Simulation summary

| Crystal | Symmetry | Theory | Result |
|---|---|---|---|
| Mo2ZrO8 | No. 12 | HSE06 | calculated least direct gap 4.44 eV; calculated band gap with spin-orbit coupling 4.29 eV |
| AlLiNaF5 | No. 15 | r²SCAN | quadrupole coupling size (Li) 0.052 MHz; highest NQR line (Li) 0.027 MHz; field gradient Vzz (Al) 1.76 ×10²¹ V/m²; field gradient's asymmetry (Al) 0.43; quadrupole coupling size (Al) 6.24 MHz; highest NQR line (Al) 1.81 MHz |
| Sn2MnBaSe4 | No. 63 | r²SCAN | mean field temperature 163 K; Curie Weiss temperature -190 K |
| Sn4Pd15Ti | No. 123 | r²SCAN | electrons per atom (filled shells, Ti 3d) 2.6; band centre from the Fermi level (filled shells, Ti 3d) -2.64 eV; electrons per atom (filled shells, Pd 4d) 9.3; band centre from the Fermi level (filled shells, Pd 4d) -2.97 eV; electrons per atom (filled shells, Sn 5s) 1.4; band centre from the Fermi level (filled shells, Sn 5s) -7.70 eV |
| InAu6Pt | No. 38 | r²SCAN | calculated band gap with spin-orbit coupling 0.00 eV |
| SrAl2H2 | P-3m1 | r²SCAN | shear modulus 39.7 GPa; Young's modulus 92.1 GPa; Poisson ratio 0.16; density 2.82 g/cm³; hydrostatic bulk modulus 42.1 GPa; universal anisotropy index 0.57 |
| L12 YAl3 | Pm-3m | r²SCAN | field gradient Vzz (Y) 0.00 ×10²¹ V/m²; field gradient Vzz (Al) 2.09 ×10²¹ V/m²; field gradient's asymmetry (Al) 0.00; quadrupole coupling size (Al) 7.40 MHz; highest NQR line (Al) 2.22 MHz |
| Pd4Ca3P4 | No. 47 | r²SCAN | unscreened plasma energy of free electrons 3.14 eV; least unscreened plasma energy over polarisations 2.85 eV; lowest plasmon 15.76 eV; plasmonic quality −ε1/ε2 at 633 nm 0.04; sunlight absorbed by an opaque piece 54 %; daylight through a 10 nm film 47 % |
| Au3NiY2 | No. 25 | r²SCAN | absorption of a small sphere in water (400 to 700 nm) 24 μm²/μm³; absorption of a small sphere in water (700 to 1350 nm) 6.4 μm²/μm³ |
| CuLaBaTeSe2 | No. 63 | r²SCAN+rVV10 shifted to the HSE06 gap | refractive index at long wavelengths 2.57; electronic permittivity 6.61; refractive index at 589 nm 2.84; birefringence at long wavelengths 0.115; birefringence at 589 nm 0.118; onset of direct absorption at 1 per μm 2.26 eV |
| YLa3Ge2 | No. 71 | r²SCAN | formation energy -0.7 eV per atom |
| Ru2TaMg | No. 123 | r²SCAN | mean interband ε2 from 800 to 2500 nm 16 |
| HgK2Cs2As2 | No. 166 | r²SCAN+rVV10 | mean electron effective mass 0.32 electron masses |
| Y3SbSe | No. 62 | r²SCAN+rVV10 | mean Bader charge (Y) 1.28 e; mean Bader charge (Sb) -2.10 e; mean Bader charge (Se) -1.74 e |
| PbMg3C4O12 | No. 155 | r²SCAN shifted to the HSE06 gap | onset of direct absorption at 1 per μm 6.07 eV; calculated onset above band gap 0.01 eV; onset of direct absorption at 10 per μm 6.25 eV; direct absorption at 589 nm 0.00 per μm; efficiency of an ideal solar cell 0.5 μm thick by direct absorption 0.0 % |
| Pu2BaK3O9 | No. 8 | r²SCAN | electron density of states mass 4.7 m_e; effective density of conduction states at 300 K 2.5e+20 per cm³; distance to the next conduction band of its spin 0.15 eV; distance to the conduction bottom of the other spin 0.16 eV; hole mass 10 m_e; hole density of states mass 5.0 m_e |
| Ca2YAgS4 | P2/m | r²SCAN | electron mass (along b) 0.33 m_e; electron mass (along [101]) 0.37 m_e; electron mass (along [10−1]) 12 m_e |
| NbCr3Ag2S8 | No. 10 | r²SCAN | Neel temperature 97 K; mean field temperature 142 K; Curie Weiss temperature 27 K; magnon bandwidth 35 meV; fastest magnon speed 7.8 km/s; slowest magnon speed 3.1 km/s |
| MgV6O14(OH)2·2H2O | No. 1 | r²SCAN+U | field gradient Vzz (Mg) -1.50 ×10²¹ V/m²; field gradient's asymmetry (Mg) 0.82; quadrupole coupling size (Mg) 7.22 MHz; highest NQR line (Mg) 1.97 MHz |
| YAgRbF5 | No. 15 | r²SCAN | energy above hull 93 meV/atom; cohesive energy 4.72 eV/atom; density 4.16 g/cm³ |
| Bi2O3 | No. 167 | r²SCAN | mean electron effective mass 0.91 electron masses |
| Ga6Ru5Sc | No. 71 | r²SCAN | mean interband ε2 from 800 to 2500 nm 33 |
| Yb6IrO12 | R-3 | r²SCAN | energy above hull 0.0 meV/atom; cohesive energy 5.75 eV/atom; density 9.71 g/cm³; formation energy with spin-orbit coupling -2.983 eV/atom |
| La8SiAs3Te4 | No. 166 | r²SCAN+rVV10 | mean Bader charge (La) 1.58 e; mean Bader charge (Si) -1.94 e; mean Bader charge (As) -1.79 e; mean Bader charge (Te) -1.34 e |